formula & symmetry & case & theory & remark & result & experimental value \\
\hline
As2 Zr1(010) slab & Pnma, No. 62 & 3.6 Å thick & LDA & - & surface energy per unit area 1.26 J/m^2 & - \\
GaAl3As4 & P-3m1 & Cd substituting for Al (site 2 of 2), 1 in 12 & PBE+D3 & doubtful: it includes the strain energy of another functional's geometry & energy of substitution 0.96 eV & - \\
monoclinic HfO2 & P21/c & neutral F interstitial, 24-atom cell & PBE & - & theoretical largest eigenvalue gap in the neighborhood of the Fermi level 3.613 eV; theoretical occupied-unoccupied gap 0.551 eV & undoped HfO2 (monoclinic, P21/c): band gap = 5.7 eV \\
Pt4 S7 Se1 & P3m1, No. 156 & 2D slab, 2-layer & HSE03 & - & theoretical energy band gap 1.09 eV & - \\
CdBiS2I & C2/m & - & r2SCAN & - & theoretical energy band gap 1.90 eV & - \\
SnSi3O8 & Immm & neutral O vacancy (site 2 of 3), 48-atom cell & AM05 & - & theoretical largest eigenvalue gap in the neighborhood of the Fermi level 2.585 eV; theoretical occupied-unoccupied gap 2.585 eV & - \\
Al1 As3 Ga1 In3 N2(010) slab & Cm, No. 8 & 7.8 Å thick & PBE & - & theoretical direct band gap 0.736 eV & - \\
Al2 Si2 Sr1(11$\bar{2}$0) slab & P$\bar{3}$m1, No. 164 & 8.4 Å thick & PBEsol & - & E$_{vac}$ − E$_{VBM}$ 3.68 eV & - \\
C2 Nb1 Si1(11$\bar{2}$0) slab & R3m, No. 160 & 6.4 Å thick & PBEsol & - & EA 4.11 eV & - \\
Al6 N5 P1 & Cm, No. 8 & neutral Al vacancy (site 2 of 6), calculated in a cell of 36 atoms & HSE06@PBE & doubtful & theoretical largest eigenvalue gap in the neighborhood of the Fermi level 1.362 eV & - \\
Bi1 K1 Rb2 & F$\bar{4}$3m, No. 216 & - & r2SCAN & - & formation enthalpy -0.49 eV per atom & - \\
K1 O3 Ta1 & Pm$\bar{3}$m, No. 221 & - & BLYP & - & theoretical largest eigenvalue gap in the neighborhood of the Fermi level 2.211 eV; theoretical occupied-unoccupied gap 2.211 eV & band gap = 3.5 eV (perovskite) \\
Si4 V1 W1(010) slab & Cmmm, No. 65 & 11.7 Å thick & PBE+rVV10L & doubtful: it includes the strain energy of another functional's geometry & surface energy per unit area 2.65 J/m^2 & - \\
Ba2SrSi6 & P-1 & neutral Sr vacancy, 36-atom cell, from the pure elements & PBEsol & - & formation energy 2.78 eV & - \\
Al1 As2 Ga3 P2(010) slab & Cm, No. 8 & 9.9 Å thick & PBE & - & EA 4.28 eV & - \\
cubic SnTe(110) slab & - & 9.1 Å thick & MACE-MPA-0 (machine-learned potential) & - & surface energy per unit area 0.17 J/m^2 & - \\
Bi5 Sb1 Te6 & P3m1, No. 156 & neutral Bi vacancy (site 2 of 5), 36-atom supercell, referenced to the pure elements & r2SCAN+D3(BJ) & doubtful: it includes the strain energy of another functional's geometry & formation energy 1.72 eV & - \\
Al2 Cu1 Ir1(110) slab & Cmme, No. 67 & 4.3 Å thick & r2SCAN & - & surface energy per unit area 1.76 J/m^2 & - \\
Ta1 W2(10$\bar{1}$0) slab & P$\bar{3}$m1, No. 164 & 11.8 Å thick & PET-MAD-S 1.6 (machine-learned potential) & - & surface energy per unit area 3.51 J/m^2 & - \\
monoclinic Cu2GeS3 & Cc & (010) surface, 5.6 Å film & HSEsol & - & E$_{vac}$ − E$_{VBM}$ 5.95 eV & - \\
CuGaTe2 & R-3m & Ag substituting for Cu, 1 in 7 & PBE & - & length of lattice vector a 4.058 Å; length of lattice vector c 19.74 Å; ⟨d$_{NN}$⟩ (dopant site, 6-fold coordination) 2.902 Å; per-atom volume change ΔV/V$_{0}$ 1.346 % & - \\
C1 N2 Nb1 Ti2(001) slab & Immm, No. 71 & 4.6 Å thick & PBE & doubtful: it includes the strain energy of another functional's geometry & surface energy per unit area 2.51 J/m^2 & - \\
IrCoGeSi & P21 & - & PBEsol & doubtful: it includes the strain energy of another functional's geometry & formation enthalpy -0.43 eV per atom & - \\
Al2 Li1 Na1 O4 & C222$_{1}$, No. 20 & - & r2SCAN & - & theoretical energy band gap 4.86 eV & - \\